Simulation summary

r2SCAN+U run on double perovskite Sr2CoTeO6 finished: total magnetic moment per atom = 0.00 μ_B/atom
r2SCAN with HSE06 band edges run on RbSbBrF3 [P-1], F vacancy, site 2i at 0.22 0.26 0.7 finished: (+/0) donor level above the valence band = 2.63 eV, (+/0) donor level below the conduction band = 2.14 eV, (0/-) acceptor level above the valence band = 2.96 eV, (0/-) acceptor level below the conduction band = 1.81 eV
r2SCAN with HSE06 band edges run on monoclinic BaSi2O5, N dopant on an O site, site 8f at 0.24 0.44 0.78, in the growth that favours it most finished: formation energy for E_F in the middle of the band gap = 1.96 eV
r2SCAN+rVV10 with HSE06 band edges run on CsOH·3H2O [P21/c], Ca on Cs's site finished: number of unpaired spins in charge state +1 = 0.00, number of unpaired spins in charge state 0 = 1
r2SCAN with HSE06 band edges run on Pa3Rh3Sb4 [I-43d], Sn dopant on a Sb site, in the growth that favours it most finished: formation energy for E_F in the middle of the band gap = -0.01 eV
r2SCAN run on C38-type MnAlGe, Ga as a dilute alloying solute (remark: it replaces Al; with a chemical potential of -0.34 eV for the replaced atom) finished: E_sol relative to the pure solute element = -0.03 eV
r2SCAN+rVV10 run on Cs2PdSb2 [Cmcm], (110) surface plane, Cs-terminated, with Sb and Cs beneath finished: surface energy γ = 0.26 J/m²
HSE06 run on Bi6Ti3TeO18 [P1], Te vacancy finished: (-/2-) double acceptor level above the valence band = 1.47 eV, (-/2-) double acceptor level below the conduction band = 2.27 eV, (2-/6-) transition level above the valence band = 1.70 eV, (2-/6-) transition level below the conduction band = 2.05 eV
r2SCAN+rVV10 run on CdSnSbAs [Cc], (110) surface, ending in Sb over Cd, Sb and Sn finished: workfunction = 4.24 eV
r2SCAN run on LaC6N9 [Cmcm], (021) surface plane, N-terminated, with 2 C, 2 N, N and 2 C beneath finished: E_SS − E_V (filled surface states) = 0.46 eV, direction-averaged surface stress (tensile positive) = 0.2 N/m
HSE06 run on fluorite CaF2, H-La pair (H(i)–La(Ca)) finished: total spin moment for q = 0 = 0 μB
HSE06 run on hexagonal BN, Mg-B pair (Mg(B)–B(N)) finished: total spin moment for q = +2 = 1 μB, total spin moment for q = +1 = 0 μB, total spin moment for q = 0 = 1 μB, total spin moment for q = -1 = 0 μB